Simulation summary

We ran HSE06 + transition-state theory with a kT/h prefactor on a regular Hf-O bond near the interface of orthorhombic Hf0.5Zr0.5O2(100) on amorphous SiO2 (0.2 Å into the orthorhombic Hf0.5Zr0.5O2 from interface 1, total charge 0, reaction: Hf-O + H2 → Hf-H + H-O) (remark: one path at one site in one model; not checked against measurements) and found that its log10(k_forward [s⁻¹]), ZPE included, at 125 °C is -17.4, its log10(k_forward [s⁻¹]), ZPE included, at 400 °C is -4.8, its log10 of the ZPE-corrected reverse rate constant in s⁻¹ at 125 °C is -9.9 and its log10 of the ZPE-corrected reverse rate constant in s⁻¹ at 400 °C is -0.3.
We ran r²SCAN + transition-state theory with a kT/h prefactor on oxygen vacancy near the a-HfO2/a-In2O3 interface (1.6 Å into the amorphous In2O3 from interface 2, total charge +1, reaction: H in the O vacancy → the vacancy + H on a nearby anion) (remark: one path at one site in one model; may include a change elsewhere in the stack; not checked against measurements) and found that its log10(k_forward [s⁻¹]), ZPE included, at 125 °C is -0.9 and its log10(k_forward [s⁻¹]), ZPE included, at 400 °C is 5.0.
We ran RPBE + transition-state theory with a kT/h prefactor on •Si≡(Ge,O,Si) dangling bond near the interface of the HfO2/SiO2/Si0.75Ge0.25(001) stack with the Si0.75Ge0.25 strained to Si (0.6 Å into the Si0.75Ge0.25 from interface 1, the upper (001) face of Si0.75Ge0.25 against SiO2, total charge 0, reaction: Si-H → bare Si + H in a nearby bond) (remark: one path at one site in one model; the same calculation in HSE06 missed its lab check) and found that its log10(k_forward [s⁻¹]), ZPE included, at 125 °C is -23.3, its log10(k_forward [s⁻¹]), ZPE included, at 400 °C is -8.3, its log10 of the ZPE-corrected reverse rate constant in s⁻¹ at 125 °C is 3.9 and its log10 of the ZPE-corrected reverse rate constant in s⁻¹ at 400 °C is 7.8.
When O vacancy in the vicinity of the a-InGaZnO4/a-SiO2 interface (model no. 2) (3.2 Å into the amorphous InGaZnO4 from interface 1, total charge +1, reaction: H in the O vacancy → the vacancy + H on a nearby anion) is calculated with r²SCAN + transition-state theory with a kT/h prefactor (remark: one path at one site in one model; not checked against measurements), the log10(k_forward [s⁻¹]), ZPE included, at 125 °C is -3.8, the log10(k_forward [s⁻¹]), ZPE included, at 400 °C is 3.3, the log10 of the ZPE-corrected reverse rate constant in s⁻¹ at 125 °C is 9.0 and the log10 of the ZPE-corrected reverse rate constant in s⁻¹ at 400 °C is 10.8.
When an Si2=N• dangling bond near the Si3N4/Si(001) interface (0.5 Å into the amorphous Si3N4 from interface 2, total charge 0, reaction: N• + H2 → N-H + H) is calculated with HSE06 + transition-state theory with a kT/h prefactor (remark: one path at one site in one model; the released atom ends up bonded, not free; a carrier stays in the bands, so the reacting atoms have another charge; not checked against measurements), the log10(k_forward [s⁻¹]), ZPE included, at 125 °C is 10.6, the log10(k_forward [s⁻¹]), ZPE included, at 400 °C is 11.8, the log10 of the ZPE-corrected reverse rate constant in s⁻¹ at 125 °C is -6.3 and the log10 of the ZPE-corrected reverse rate constant in s⁻¹ at 400 °C is 1.8.
When a near-interface N dangling bond back-bonded to two Si for Si3N4 on polar Al0.25Ga0.75N faces (5.2 Å into the amorphous Si3N4 from interface 1, the metal face, (0001), of Al0.25Ga0.75N against Si3N4, total charge 0, reaction: N• + H2 → N-H + H) is calculated with r²SCAN + transition-state theory with a kT/h prefactor (remark: one path at one site in one model; not checked against measurements), the log10(k_forward [s⁻¹]), ZPE included, at 125 °C is 6.1, the log10(k_forward [s⁻¹]), ZPE included, at 400 °C is 9.1, the log10 of the ZPE-corrected reverse rate constant in s⁻¹ at 125 °C is 5.0 and the log10 of the ZPE-corrected reverse rate constant in s⁻¹ at 400 °C is 8.5.
We ran RPBE + transition-state theory with a kT/h prefactor on a Si dangling bond (backed by two C and one N) near the interface of nitrided SiO2 on 4H-SiC(11-20) (0.6 Å into the 4H-SiC from interface 2, total charge 0, reaction: Si-H → bare Si + H on a nearby anion) (remark: one path at one site in one model; the same calculation in HSE06 missed its lab check) and found that its log10(k_forward [s⁻¹]), ZPE included, at 125 °C is -24.8, its log10(k_forward [s⁻¹]), ZPE included, at 400 °C is -9.2, its log10 of the ZPE-corrected reverse rate constant in s⁻¹ at 125 °C is -2.8 and its log10 of the ZPE-corrected reverse rate constant in s⁻¹ at 400 °C is 3.9.
When intact Si–Si bond close to the Si4O5N2/Si(001) interface (1.0 Å into the Si from interface 1, total charge 0, reaction: among the atoms of Si-Si + HCl, a step that breaks Si-Si and Cl-H and forms Si-H, Si-Cl and Si-H) is calculated with HISS + transition-state theory with a kT/h prefactor (remark: one path at one site in one model; a more direct path may be much lower; not checked against measurements), the log10(k_forward [s⁻¹]), ZPE included, at 125 °C is -2.2, the log10(k_forward [s⁻¹]), ZPE included, at 400 °C is 4.2, the log10 of the ZPE-corrected reverse rate constant in s⁻¹ at 125 °C is 1.5 and the log10 of the ZPE-corrected reverse rate constant in s⁻¹ at 400 °C is 6.4.
When a Ga DB (As_2O back-bonded) near Al2O3/GaAs(001) with Ga termination (0.8 Å into the GaAs from interface 1, the upper cation-terminated (001) face of GaAs against Al2O3, total charge 0, reaction: Ga-H → bare Ga + H in a nearby bond) is calculated with r²SCAN + transition-state theory with a kT/h prefactor (remark: one path at one site in one model; the bonds that change differ from those named; a higher saddle may be missing; not checked against measurements), the log10(k_forward [s⁻¹]), ZPE included, at 125 °C is -13.9, the log10(k_forward [s⁻¹]), ZPE included, at 400 °C is -2.7, the log10 of the ZPE-corrected reverse rate constant in s⁻¹ at 125 °C is 4.6 and the log10 of the ZPE-corrected reverse rate constant in s⁻¹ at 400 °C is 8.2.
We ran r²SCAN + transition-state theory with a kT/h prefactor on ordinary oxygen site in the vicinity of the interface of amorphous Al2O3 on amorphous InGa3Zn2O8 (5.2 Å into the amorphous Al2O3 from interface 1, total charge +1, reaction: O-H → H on another O, sought towards the channel's middle) (remark: one path at one site in one model; the reactants have a lower arrangement; not checked against measurements) and found that its log10(k_forward [s⁻¹]), ZPE included, at 125 °C is 8.6 and its log10(k_forward [s⁻¹]), ZPE included, at 400 °C is 10.6.
When an O vacancy near the interface of amorphous HfO2 on amorphous InGa3Zn2O8 (0.7 Å into the amorphous InGa3Zn2O8 from interface 1, total charge +1, reaction: H in the O vacancy → the vacancy + H on a nearby anion) is calculated with HISS + transition-state theory with a kT/h prefactor (remark: one path at one site in one model; not checked against measurements), the log10(k_forward [s⁻¹]), ZPE included, at 125 °C is 0.7, the log10(k_forward [s⁻¹]), ZPE included, at 400 °C is 5.9, the log10 of the ZPE-corrected reverse rate constant in s⁻¹ at 125 °C is -1.5 and the log10 of the ZPE-corrected reverse rate constant in s⁻¹ at 400 °C is 4.6.
When oxygen vacancy near the a-HfO2/a-InGaZn4O7 interface (1.0 Å into the amorphous HfO2 from interface 1, total charge +2, reaction: H in the O vacancy + H on a nearby anion → the vacancy + H2) is calculated with r²SCAN + transition-state theory with a kT/h prefactor (remark: one path at one site in one model; not checked against measurements), the log10(k_forward [s⁻¹]), ZPE included, at 125 °C is 10.3 and the log10(k_forward [s⁻¹]), ZPE included, at 400 °C is 11.6.
When an O vacancy near the interface of HfO2 on SiO2 on Si(110) (0.3 Å into the amorphous SiO2 from interface 1, the upper (110) face of Si against SiO2, total charge 0, reaction: Si-Si + H2 → Si-H + H-Si) is calculated with r²SCAN+rVV10 + transition-state theory with a kT/h prefactor (remark: one path at one site in one model; not checked against measurements), the log10(k_forward [s⁻¹]), ZPE included, at 125 °C is -2.5, the log10(k_forward [s⁻¹]), ZPE included, at 400 °C is 4.0, the log10 of the ZPE-corrected reverse rate constant in s⁻¹ at 125 °C is -15.5 and the log10 of the ZPE-corrected reverse rate constant in s⁻¹ at 400 °C is -3.7.
When a Si dangling bond (backed by three Si, a model of the Pb1 centre) near the interface of Si(001)/SiO2 system (0.6 Å into the Si from interface 2, total charge 0, reaction: Si-H + H′2 → Si-H′ + HH′) is calculated with RPBE + transition-state theory with a kT/h prefactor (remark: one path at one site in one model; the same calculation in HSE06 missed its lab check), the log10(k_forward [s⁻¹]), ZPE included, at 125 °C is -16.9, the log10(k_forward [s⁻¹]), ZPE included, at 400 °C is -4.5, the log10 of the ZPE-corrected reverse rate constant in s⁻¹ at 125 °C is -19.6 and the log10 of the ZPE-corrected reverse rate constant in s⁻¹ at 400 °C is -6.1.
When oxygen vacancy near the a-HfO2/a-InGaZnO4 interface (2.6 Å into the amorphous InGaZnO4 from interface 2, total charge 0, reaction: the O vacancy + H2 → 2 H on its cations) is calculated with HISS + transition-state theory with a kT/h prefactor (remark: one path at one site in one model; not checked against measurements), the log10(k_forward [s⁻¹]), ZPE included, at 125 °C is 6.6, the log10(k_forward [s⁻¹]), ZPE included, at 400 °C is 9.4, the log10 of the ZPE-corrected reverse rate constant in s⁻¹ at 125 °C is -3.8 and the log10 of the ZPE-corrected reverse rate constant in s⁻¹ at 400 °C is 3.3.
We ran LC-ωPBE + transition-state theory with a kT/h prefactor on a dangling bond on an As atom back-bonded to one As, one Ga and one In, near the interface between Al2O3 and In0.5Ga0.5As(001) terminated by As (1.4 Å into the In0.5Ga0.5As from interface 2, the lower As-terminated (001) face of In0.5Ga0.5As against Al2O3, total charge 0, reaction: among the atoms of As• + HCl, a step that breaks As-H and forms As-H) (remark: one path at one site in one model; a more direct path may be much lower; the dangling bond's spin starts on another atom; not checked against measurements) and found that its log10(k_forward [s⁻¹]), ZPE included, at 125 °C is -8.9, its log10(k_forward [s⁻¹]), ZPE included, at 400 °C is 0.3, its log10 of the ZPE-corrected reverse rate constant in s⁻¹ at 125 °C is -9.0 and its log10 of the ZPE-corrected reverse rate constant in s⁻¹ at 400 °C is 0.2.
We ran r²SCAN+rVV10 + transition-state theory with a kT/h prefactor on a Si dangling bond (backed by one Ge, one O and one Si) near the interface of HfO2/SiO2 on Si0.5Ge0.5(001) strained to Si (0.4 Å into the Si0.5Ge0.5 from interface 4, the lower (001) face of Si0.5Ge0.5 against SiO2, total charge 0, reaction: Si• + H2 → Si-H + H) (remark: one path at one site in one model; the released atom ends up bonded, not free; the same calculation in HSE06 missed its lab check) and found that its log10(k_forward [s⁻¹]), ZPE included, at 125 °C is 2.2 and its log10(k_forward [s⁻¹]), ZPE included, at 400 °C is 6.8.
We ran HSE06 + transition-state theory with a kT/h prefactor on oxygen vacancy near the a-Al2O3/a-InGaZnO4 interface (5.1 Å into the amorphous Al2O3 from interface 1, total charge +2, reaction: H in the O vacancy + H on a nearby anion → the vacancy + H2) (remark: one path at one site in one model; not checked against measurements) and found that its log10(k_forward [s⁻¹]), ZPE included, at 125 °C is -7.7, its log10(k_forward [s⁻¹]), ZPE included, at 400 °C is 1.0, its log10 of the ZPE-corrected reverse rate constant in s⁻¹ at 125 °C is 7.3 and its log10 of the ZPE-corrected reverse rate constant in s⁻¹ at 400 °C is 9.8.
When oxygen vacancy near the a-HfO2/a-In3GaZn2O8 interface (0.5 Å into the amorphous In3GaZn2O8 from interface 2, total charge +1, reaction: H in the O vacancy → the vacancy + H on a nearby anion) is calculated with HISS + transition-state theory with a kT/h prefactor (remark: one path at one site in one model; not checked against measurements), the log10(k_forward [s⁻¹]), ZPE included, at 125 °C is -7.7 and the log10(k_forward [s⁻¹]), ZPE included, at 400 °C is 1.0.
When a Si dangling bond (backed by three Si) near the interface of HfO2 on Si(001) (0.7 Å into the Si from interface 2, the lower (001) face of Si against HfO2, total charge 0, reaction: Si-H → bare Si + H in a nearby bond) is calculated with HISS + transition-state theory with a kT/h prefactor (remark: one path at one site in one model; the same calculation in HSE06 missed its lab check), the log10(k_forward [s⁻¹]), ZPE included, at 125 °C is -13.2 and the log10(k_forward [s⁻¹]), ZPE included, at 400 °C is -2.3.
We ran HSE06 + transition-state theory with a kT/h prefactor on a three-Ga-backed N dangling-bond trap near Si3N4 on polar-face GaN (0.9 Å into the GaN from interface 2, the N face, (000-1), of GaN against Si3N4, total charge 0, reaction: N• + H2 → N-H + H) (remark: one path at one site in one model; the released atom ends up bonded, not free; an end point may not be fully relaxed; more than one step, with one saddle converged; not checked against measurements) and found that its log10(k_forward [s⁻¹]), ZPE included, at 125 °C is 10.6 and its log10(k_forward [s⁻¹]), ZPE included, at 400 °C is 11.8.
When a Ge dangling bond (backed by three Ge) near the interface of GeO2 on Ge(001) (1.5 Å into the Ge from interface 2, total charge 0, reaction: Ge-H → H in one of that atom's back bonds) is calculated with HISS + transition-state theory with a kT/h prefactor (remark: one path at one site in one model; the bonds that change differ from those named; not checked against measurements), the log10(k_forward [s⁻¹]), ZPE included, at 125 °C is -2.3, the log10(k_forward [s⁻¹]), ZPE included, at 400 °C is 4.2, the log10 of the ZPE-corrected reverse rate constant in s⁻¹ at 125 °C is 6.7 and the log10 of the ZPE-corrected reverse rate constant in s⁻¹ at 400 °C is 9.5.
We ran HSE06 + transition-state theory with a kT/h prefactor on a C dangling bond (backed by three Si) near the interface of Al2O3 on 4H-SiC(0001) (0.9 Å into the 4H-SiC from interface 2, the C face, (000-1), of 4H-SiC against Al2O3, total charge +1, reaction: among the atoms of C-H + H in a bond of the channel, a step that breaks C-Si, C-H and Al-H and forms C-H and C-Al) (remark: one path at one site in one model; a more direct path may be much lower; the reactants have a lower arrangement; this method missed its lab check) and found that its log10(k_forward [s⁻¹]), ZPE included, at 125 °C is -5.8 and its log10(k_forward [s⁻¹]), ZPE included, at 400 °C is 2.1.
We ran RPBE + transition-state theory with a kT/h prefactor on non-defect Ga-O bond near the interface of a-In3GaZn2O8 covered by a-Al2O3 (0.4 Å into the amorphous Al2O3 from interface 1, total charge 0, reaction: Ga-O + HF → Ga-F + H-O) (remark: one path at one site in one model; no saddle lies above both ends; not checked against measurements) and found that its log10(k_forward [s⁻¹]), ZPE included, at 125 °C is 8.1 and its log10(k_forward [s⁻¹]), ZPE included, at 400 °C is 10.3.